1. Zn$_2$Ge$_2$AsP$_3$ [C2]: Boltzmann equation in r2SCAN+rVV10 share of the lattice thermal conductivity that is tunnelling between modes at 300 K by the Boltzmann equation in r2SCAN 0.29 %, ratio of the best direction's lattice thermal conductivity to the worst's at 300 K by the Boltzmann equation in r2SCAN 1.19, lattice thermal conductivity in its worst direction at 300 K by the Boltzmann equation in r2SCAN 26.65 W/(m K), mean width of the phonons, as a share of their frequency, at 300 K by the Boltzmann equation in r2SCAN 0.67 %, mean lattice thermal conductivity at 300 K by the Boltzmann equation in r2SCAN 28.91 W/(m K), mean lattice thermal conductivity in r2SCAN with dispersion forces at 300 K in grains of 50 nm 6.4 W/(m K)
2. Cd$_4$ZnO$_5$ [I-4]: Boltzmann equation in r2SCAN share of the lattice thermal conductivity that is tunnelling between modes at 300 K by the Boltzmann equation in r2SCAN 2.56 %, ratio of the best direction's lattice thermal conductivity to the worst's at 300 K by the Boltzmann equation in r2SCAN 1.06, lattice thermal conductivity in its worst direction at 300 K by the Boltzmann equation in r2SCAN 7.51 W/(m K), mean width of the phonons, as a share of their frequency, at 300 K by the Boltzmann equation in r2SCAN 1.31 %, mean lattice thermal conductivity in r2SCAN at 300 K 7.82 W/(m K)
3. Sc$_2$MoO$_6$ [P4$_2$/mnm]: Boltzmann equation in r2SCAN share of the lattice thermal conductivity that is tunnelling between modes at 300 K by the Boltzmann equation in r2SCAN 11.56 %, ratio of the best direction's lattice thermal conductivity to the worst's at 300 K by the Boltzmann equation in r2SCAN 1.04, lattice thermal conductivity in its worst direction at 300 K by the Boltzmann equation in r2SCAN 6.97 W/(m K), mean width of the phonons, as a share of their frequency, in r2SCAN at 300 K 3.9 %, mean lattice thermal conductivity at 300 K by the Boltzmann equation in r2SCAN 7.05 W/(m K)
4. GeTe [Cmcm]: Boltzmann equation in r2SCAN+D4 share of the lattice thermal conductivity that is tunnelling between modes at 300 K by the Boltzmann equation in r2SCAN 1.01 %, mean width of the phonons, as a share of their frequency, at 300 K by the Boltzmann equation in r2SCAN 1.60 %
5. Ga$_8$O$_5$(BO$_4$)(BO$_3$)$_3$ [Cm]: Boltzmann equation in r2SCAN share of the lattice thermal conductivity that is tunnelling between modes at 300 K by the Boltzmann equation in r2SCAN 7.95 %, ratio of the best direction's lattice thermal conductivity to the worst's at 300 K by the Boltzmann equation in r2SCAN 1.82, lattice thermal conductivity in its worst direction at 300 K by the Boltzmann equation in r2SCAN 3.98 W/(m K), mean width of the phonons, as a share of their frequency, at 300 K by the Boltzmann equation in r2SCAN 1.55 %, mean lattice thermal conductivity in r2SCAN at 300 K 5.33 W/(m K)
6. BaBi2O6 [P-31m]: Boltzmann equation in r2SCAN share of the lattice thermal conductivity that is tunnelling between modes at 300 K by the Boltzmann equation in r2SCAN 3.36 %, ratio of the best direction's lattice thermal conductivity to the worst's at 300 K by the Boltzmann equation in r2SCAN 1.89, lattice thermal conductivity in its worst direction at 300 K by the Boltzmann equation in r2SCAN 2.61 W/(m K), mean width of the phonons, as a share of their frequency, at 300 K by the Boltzmann equation in r2SCAN 1.48 %, mean lattice thermal conductivity in r2SCAN at 300 K 4.17 W/(m K)
7. La$_3$In$_2$Ga$_3$O$_{12}$ [Ia-3d]: Boltzmann equation in r2SCAN share of the lattice thermal conductivity that is tunnelling between modes at 300 K by the Boltzmann equation in r2SCAN 13.17 %, ratio of the best direction's lattice thermal conductivity to the worst's at 300 K by the Boltzmann equation in r2SCAN 1.00, lattice thermal conductivity in its worst direction at 300 K by the Boltzmann equation in r2SCAN 7.59 W/(m K), mean width of the phonons, as a share of their frequency, at 300 K by the Boltzmann equation in r2SCAN 1.54 %, mean lattice thermal conductivity in r2SCAN at 300 K 7.59 W/(m K)
8. Sr$_3$AlP$_3$ [Cmce]: Boltzmann equation in r2SCAN+rVV10 share of the lattice thermal conductivity that is tunnelling between modes at 300 K by the Boltzmann equation in r2SCAN 9.11 %, ratio of the best direction's lattice thermal conductivity to the worst's at 300 K by the Boltzmann equation in r2SCAN 1.21, lattice thermal conductivity in its worst direction at 300 K by the Boltzmann equation in r2SCAN 2.39 W/(m K), mean width of the phonons, as a share of their frequency, at 300 K by the Boltzmann equation in r2SCAN 2.06 %, mean lattice thermal conductivity in r2SCAN with dispersion forces at 300 K 2.57 W/(m K)
9. Cs$_3$Cu$_3$P$_2$ [R-3m]: Boltzmann equation in r2SCAN share of the lattice thermal conductivity that is tunnelling between modes at 300 K by the Boltzmann equation in r2SCAN 30.53 %, ratio of the lattice thermal conductivity in r2SCAN at 300 K in the best direction to that in the worst 1.21, lattice thermal conductivity in r2SCAN at 300 K in the worst direction 0.57 W/(m K), mean width of the phonons, as a share of their frequency, in r2SCAN at 300 K 7.8 %, mean lattice thermal conductivity at 300 K by the Boltzmann equation in r2SCAN 0.65 W/(m K)
10. ZrSnO4 [Cmmm]: Boltzmann equation in r2SCAN share of the lattice thermal conductivity that is tunnelling between modes at 300 K by the Boltzmann equation in r2SCAN 1.23 %, ratio of the best direction's lattice thermal conductivity to the worst's at 300 K by the Boltzmann equation in r2SCAN 1.62, lattice thermal conductivity in r2SCAN at 300 K in the worst direction 24.21 W/(m K), mean width of the phonons, as a share of their frequency, at 300 K by the Boltzmann equation in r2SCAN 1.28 %, mean lattice thermal conductivity at 300 K by the Boltzmann equation in r2SCAN 29.75 W/(m K)
11. TlScS$_2$ [P6$_3$/mmc]: Boltzmann equation in r2SCAN share of the lattice thermal conductivity that is tunnelling between modes at 300 K by the Boltzmann equation in r2SCAN 6.04 %, ratio of the best direction's lattice thermal conductivity to the worst's at 300 K by the Boltzmann equation in r2SCAN 2.66, lattice thermal conductivity in its worst direction at 300 K by the Boltzmann equation in r2SCAN 1.09 W/(m K), mean width of the phonons, as a share of their frequency, at 300 K by the Boltzmann equation in r2SCAN 5.52 %, mean lattice thermal conductivity in r2SCAN at 300 K 2.3 W/(m K)
12. Sr2Al2O5 [Pbca]: Boltzmann equation in r2SCAN share of the lattice thermal conductivity that is tunnelling between modes at 300 K by the Boltzmann equation in r2SCAN 18.93 %, mean width of the phonons, as a share of their frequency, at 300 K by the Boltzmann equation in r2SCAN 2.43 %
13. Zr$_3$SnO$_8$ [P-43m]: Boltzmann equation in r2SCAN share of the lattice thermal conductivity that is tunnelling between modes at 300 K by the Boltzmann equation in r2SCAN 16.00 %, ratio of the best direction's lattice thermal conductivity to the worst's at 300 K by the Boltzmann equation in r2SCAN 1.00, lattice thermal conductivity in r2SCAN at 300 K in the worst direction 4.17 W/(m K), mean width of the phonons, as a share of their frequency, at 300 K by the Boltzmann equation in r2SCAN 3.50 %, mean lattice thermal conductivity at 300 K by the Boltzmann equation in r2SCAN 4.17 W/(m K)
14. orthorhombic ZnGeN2 [Pna21]: Boltzmann equation in r2SCAN share of the lattice thermal conductivity that is tunnelling between modes at 300 K by the Boltzmann equation in r2SCAN 0.32 %, ratio of the best direction's lattice thermal conductivity to the worst's at 300 K by the Boltzmann equation in r2SCAN 1.07, lattice thermal conductivity in its worst direction at 300 K by the Boltzmann equation in r2SCAN 61.97 W/(m K), mean width of the phonons, as a share of their frequency, at 300 K by the Boltzmann equation in r2SCAN 0.72 %, mean lattice thermal conductivity in r2SCAN at 300 K 63.99 W/(m K)
15. RbBiS$_2$ [R-3m]: Boltzmann equation in r2SCAN+rVV10 share of the lattice thermal conductivity that is tunnelling between modes at 300 K by the Boltzmann equation in r2SCAN 11.39 %, ratio of the best direction's lattice thermal conductivity to the worst's at 300 K by the Boltzmann equation in r2SCAN 1.31, lattice thermal conductivity in its worst direction at 300 K by the Boltzmann equation in r2SCAN 1.38 W/(m K), mean width of the phonons, as a share of their frequency, at 300 K by the Boltzmann equation in r2SCAN 7.69 %, mean lattice thermal conductivity at 300 K by the Boltzmann equation in r2SCAN 1.67 W/(m K)
16. LiSm$_2$FeO$_6$ [P2$_1$/c]: Boltzmann equation in r2SCAN share of the lattice thermal conductivity that is tunnelling between modes at 300 K by the Boltzmann equation in r2SCAN 8.50 %, mean width of the phonons, as a share of their frequency, at 300 K by the Boltzmann equation in r2SCAN 2.93 %